Computed values

## SnSi4C5 [R3m]
WC results
electron effective mass m*: 0.36 m0

## NaMgVO4 [Cmcm, orthorhombic], -1% uniaxial strain parallel to [001]
PBEsol results
average volume per atom: 11.8 Å³/atom

## ordered Sn0.25Ge0.75O2 [C2/m, monoclinic]
rigid-ion Morse (force field) results
average volume per atom: 10.0 Å³/atom

## TaVP2 [C2, monoclinic], (001) in-plane biaxial strain of +0.5%
PET-OMAD-S (machine-learned potential) results
average volume per atom: 14.4 Å³/atom